Crystal, System, Theory, Remark, Result
H2SO4-aided reaction of Si(NH2)2F-NHSiH3 (SiN cluster model) with liquid water to break the Si-N bond, "reactants plus 3 explicit H2O, preformed etchant complex conc. 1 M, associative mechanism", ωB97M-V/SMD//B3LYP-D4, this method missed its lab check, "G_rel of the 4th intermediate (adduct, 25 °C, separated reactants as reference) -64.6 kJ mol⁻¹; free energy of TS5 (2 H transfers) relative to isolated reactants at 25 °C -53.8 kJ mol⁻¹; G(fifth intermediate, adduct) − G(separated reactants) at 25 °C -116.2 kJ mol⁻¹; free-energy change at 25 °C on going from the separated reactants to the sixth transition state (cleavage of the Si-O bond) -42.3 kJ mol⁻¹; ΔG(INT6) vs. separated reactants (adduct, 25 °C) -52.7 kJ mol⁻¹; Gibbs energy of the seventh transition state relative to the separated reactants (Si-O forms, 25 °C) -39.8 kJ/mol"
aqueous cleavage of the Si-O bond of Si(OSiH3)F2-OSiH3 (a cluster model of SiO2) by water (helped by NH4⁺), "with 3 extra explicit water molecules and 1 M etchant, via an associative route", ωB97M-V/C-PCM//B3LYP-D4, this method missed its lab check, "G_rel of the 4th intermediate (adduct, 25 °C, separated reactants as reference) 58.0 kJ mol⁻¹; Gibbs free energy of the fourth transition state (Si-O bond cleavage) relative to the separated reactants at 25 °C 58.9 kJ mol⁻¹; ΔG_PC relative to isolated reactants (T = 25 °C) 42.5 kJ mol⁻¹"
the aqueous cleavage of the Si-O bond of Si(OH)F2-OSiH3 (a cluster model of SiO2) by two HF, "3 further explicit waters, etchant at 1 mol/L, its parts already together, associative path", PBE0-D3(BJ)/SMD//B3LYP-D4, this method missed its lab check, "G_rel of the 4th intermediate (adduct, 25 °C, separated reactants as reference) 14.8 kJ mol⁻¹; G(fifth intermediate, adduct) − G(separated reactants) at 25 °C -1.8 kJ mol⁻¹; Gibbs energy of the sixth transition state relative to the separated reactants (Si-O breaks and H transfer, 25 °C) 27.7 kJ/mol; ΔG_PC relative to isolated reactants (T = 25 °C) 1.3 kJ mol⁻¹"
aqueous Ge-O scission with HCl as the etching species (GeF3-OGe(OH)3 cluster for GeO2), "reactants plus 3 explicit H2O, preformed etchant complex conc. 1 M, associative mechanism", ωB97M-V/C-PCM//B3LYP-D4, this method missed its lab check, "G_rel of the 4th intermediate (adduct, 25 °C, separated reactants as reference) -22.0 kJ mol⁻¹; free energy of TS5 (Ge-O bond breaking) at 25 °C with respect to the separated reactants -11.6 kJ mol⁻¹; ΔG_PC relative to isolated reactants (T = 25 °C) -22.1 kJ mol⁻¹"
the aqueous cleavage of the Si-N bond of SiF3-NHSiH3 (a cluster model of silicon nitride) by water (helped by H3PO4), "3 further explicit waters, etchant at 1 mol/L, associative path", ωB97M-V/SMD//B3LYP-D4, this method missed its lab check, "G_rel of the 4th intermediate (adduct, 25 °C, separated reactants as reference) -31.8 kJ mol⁻¹; free energy of TS5 (Si-O bond breaking) at 25 °C with respect to the separated reactants 6.2 kJ mol⁻¹; G(fifth intermediate, adduct) − G(separated reactants) at 25 °C -9.3 kJ mol⁻¹; ΔG_PC relative to isolated reactants (T = 25 °C) -17.8 kJ mol⁻¹"
hydrolytic cleavage of the silicon–oxygen bond of the SiO2 model compound SiF3-OSiH3 facilitated by aqueous NH3, "with 3 extra explicit water molecules and 1 M etchant, via an associative route", ωB97M-V/C-PCM//B3LYP-D4, this method missed its lab check, "G_rel of the 4th intermediate (adduct, 25 °C, separated reactants as reference) 9.6 kJ mol⁻¹; ΔG_PC relative to isolated reactants (T = 25 °C) -22.9 kJ mol⁻¹"
aqueous cleavage of the Si-O bond of Si(OH)3-OAl(OH)3⁻ (a cluster model of a silicate of Al) by HF with H3O⁺, "reactants plus 3 explicit H2O, preformed etchant complex conc. 1 M, associative mechanism", r2SCAN-D4/SMD//B3LYP-D4, "this method missed its lab check; includes the metal's uptake of water; the metal may hold too few waters; forms with a further bridge, which can be much lower, were left out", "G_rel of the 4th intermediate (adduct, 25 °C, separated reactants as reference) -20.7 kJ mol⁻¹; free energy of TS5 (Si-O bond breaking) at 25 °C with respect to the separated reactants -12.3 kJ mol⁻¹; ΔG_PC relative to isolated reactants (T = 25 °C) -36.4 kJ mol⁻¹"
aqueous reaction of HF with Si(NH2)2F–NHSiH3 (a molecular model of silicon nitride) to cleave the Si–N linkage, "with 2 extra explicit water molecules and 1 M etchant, via an associative route", LC-ωPBE-D3(BJ)/SMD//B3LYP-D4, this method missed its lab check, "G_rel of the 4th intermediate (adduct, 25 °C, separated reactants as reference) -45.2 kJ mol⁻¹; ΔG_PC relative to isolated reactants (T = 25 °C) -104.6 kJ mol⁻¹"
H3PO4-mediated Si–O cleavage of SiF3-OGe(OH)3 in water (cluster model for the oxide of SiGe), "with 3 extra explicit water molecules and 1 M etchant, via an associative route", ωB97M-V/C-PCM//B3LYP-D4, this method missed its lab check, "G_rel of the 4th intermediate (adduct, 25 °C, separated reactants as reference) 25.6 kJ mol⁻¹; free energy of TS5 (Si-O bond breaking) at 25 °C with respect to the separated reactants 42.5 kJ mol⁻¹; ΔG_PC relative to isolated reactants (T = 25 °C) 36.4 kJ mol⁻¹"
Si-N cleavage by F⁻(aq) + NH4⁺(aq) in Si(NH2)2(OH)-NHSiH3 (SiN cluster model), "reactants plus 3 explicit H2O, preformed etchant complex conc. 1 M, associative mechanism", ωB97M-V/C-PCM//B3LYP-D4, this method missed its lab check, "G_rel of the 4th intermediate (adduct, 25 °C, separated reactants as reference) 24.8 kJ mol⁻¹; free energy of TS5 (Si-N bond breaking) at 25 °C with respect to the separated reactants 30.0 kJ mol⁻¹; ΔG_PC relative to isolated reactants (T = 25 °C) -31.6 kJ mol⁻¹"
wet chemical oxidation of the Si-Sn bond in SiGeSn (cluster model SiF3-SnH3) by HO2⁻ in water, "stepwise oxidation mechanism, 3 additional explicit waters, etchant concentration 1 mol/L", r2SCAN-D4/SMD//B3LYP-D4, this method missed its lab check, "Gibbs energy of the fourth intermediate relative to the separated reactants (with the bond broken and a new group on the center, 25 °C) -60.5 kJ/mol; ΔG(TS5) vs. separated reactants (H transfer, 25 °C) -52.9 kJ mol⁻¹; Gibbs energy of the fifth intermediate relative to the separated reactants (with the bond broken and a new group on the center, 25 °C) -61.4 kJ/mol; Gibbs energy of the sixth transition state relative to the separated reactants (Si-Sn forms, 25 °C) -33.4 kJ/mol; ΔG(INT6) vs. separated reactants (adduct, 25 °C) -50.7 kJ mol⁻¹; Gibbs energy of the seventh transition state relative to the separated reactants (Si-O breaks, 25 °C) -47.2 kJ/mol"
Si–N bond-breaking reaction between OH⁻ and a cluster mimicking silicon nitride (Si(NH2)3-NHSi(OH)3) under aqueous conditions, "with 3 extra explicit water molecules and 1 M etchant, via an associative route", ωB97M-V/SMD//B3LYP-D4, this method missed its lab check, "G_rel of the 4th intermediate (adduct, 25 °C, separated reactants as reference) 3.4 kJ mol⁻¹; free energy of TS5 (Si-N bond breaking) at 25 °C with respect to the separated reactants 4.8 kJ mol⁻¹; ΔG_PC relative to isolated reactants (T = 25 °C) -59.5 kJ mol⁻¹"